Simulation summary

Si, monovacancy, charge -1, spin 1/2, about C2v symmetry, nucleus: Si with 4 Si at 2.36 to 2.40 Å, 2.4 Å from the atom with the most spin, mean of 2 alike by r2SCAN on HSE06 geometries (remark: not the lowest state that a search found; the ground state is unsure) → net spin on the atom (in its Voronoi cell) 0.054 electrons